DFT results

Calculations on a neutral Ge-on-Sn antisite defect in SnGe7Si2 (space group Cm) (supercell size: 40 atoms) with PBEsol yield a mean density of states in a window of roughly ±0.4 eV centred on E_F of 0.062 states/eV per atom. With PET-MAD-S 1.6 (machine-learned potential), we obtain for a (100) slab of Li2LuCl5 (space group I4/m) (4.0 Å slab) a surface formation energy of 0.55 J/m2. Calculations on a (110) slab of BiTaO4 (space group I41/amd) (5.3 Å slab) with SevenNet-0 (machine-learned potential) yield a surface formation energy of 0.53 J/m2. With PW91, we obtain for a neutral Se vacancy in Cd2HgSeTe2 (space group P3m1) (24-atom supercell, referenced to the pure elements) (remark: doubtful: it includes the strain energy of another functional's geometry) an E_f of 2.52 eV. Calculations on the (11-20) surface of α-GeTe (space group R3m) (10.4 Å film) with HSE06 yield a theoretical smallest direct gap of 0.961 eV. With LDA, we obtain for a (100) slab of tetragonal YOCl (9.8 Å slab) an ionisation energy of 6.05 eV. Calculations on a neutral Zn vacancy in ZnSiO3 (space group C2/m) (30-atom cell) with r²SCAN+rVV10 yield a theoretical largest energy gap near the Fermi level of 3.314 eV and a theoretical gap between the highest occupied and lowest unoccupied levels of 0.000 eV. Calculations on a neutral In interstitial in InGa3Sb4 (space group P-43m) (32-atom cell) with r2SCAN yield a maximum host-atom displacement Δr_max of 2.652 Å.